Computed values

compound, space group, case, theory, density of states within about 0.4 eV of the Fermi level [states/eV per atom]
HfNi4Al3, R-3m, "Ga substituting for Al (8-fold site), 1 in 12", HSE06 hybrid DFT, 0.381
Pt3Se4, R-3m, -, rVV10, 0.373